DFT results

## SnSi4C5 (P3m1), -3.6% biaxial strain in the (0001) plane, other dimensions held
DFT-PBE results
remark: without LO-TO splitting
highest zone-center phonon frequency: 959 cm-1

## BiKMg (P4/nmm, #129)
SevenNet-0 (machine-learned potential) results
remark: without LO-TO splitting
highest zone-center phonon frequency: 200 cm-1

## AsBi₂SbSe₃Te₃, 2D sheet
HSEsol results
remark: doubtful
ionization energy: 5.81 eV

## ScTiN2 (P4/mmm)
RPBE results
formation energy: -1.84 eV/atom